Simulation summary

Calculations on monoclinic Cu1 P1 S3 [C2/m, monoclinic] with LDA (remark: doubtful: it relaxed to a cell whose proportions differ from the given one's by over 8%) yield a volume of 18 Å³ per atom.
Calculations on Sn substituting for In in NiCu2In [P4/mmm] (1 in 8) with PET-OMat-S (machine-learned potential) yield a substitution energy of -0.1 eV.